DFT results

Ba2GaSn6(110) (Fm-3m), 7.2 Å slab | DFT-HSE06 (remark: doubtful: it includes the strain energy of another functional's geometry) | specific surface energy: 0.35 J m⁻²
ThNCl (P4/nmm), (101) surface, 10.5 Å film | DFT-r2SCAN | electron affinity χ: 1.80 eV
Sr2PdGa3 (P-6m2) | DFT (LDA) (remark: doubtful: it includes the strain energy of another functional's geometry) | E_form: -0.57 eV per atom
WCrFeAl(110) (F-43m), 4.1 Å slab | PBEsol+DMFT | largest local d moment surviving at long times in the paramagnet: 2.217 μ_B | largest equal-time local magnetic moment of any d shell: 2.844 μ_B
Pd4Al(001) (P213), 9.9 Å slab | HISS | WF: 4.54 eV
Cs2Al2P2O9 (P-1), neutral P-site vacancy (V_{P}), 45 atoms per supercell, pure elements as reference | DFT-r2SCAN | formation energy E_f: 12.77 eV
K3Nb2BiO9 (P-3m1), neutral Nb-site vacancy (V_{Nb}), cell size N_atoms = 30 | SCAN+rVV10 | total magnetization of the cell: 5 μ_B | largest local spin magnetic moment μ_spin: 0.899 μ_B
VW2TaS8 (P3m1), neutral S-site vacancy (v_{S}) (site 2 of 8), cell size N_atoms = 36 | HSE06+D3(BJ) | largest local spin magnetic moment μ_spin: 0.344 μ_B